Computed values

Within r²SCAN+U, Rb7V2Cl11 [C2/m] is found to have a cell volume per atom of 29 Å^3/atom.
Within r²SCAN+rVV10, KMoO₂(AsO₄) [P-1, no. 2] is found to have a ρ of 4.04 g cm⁻³ and an atomization energy per atom of 4.92 eV atom⁻¹.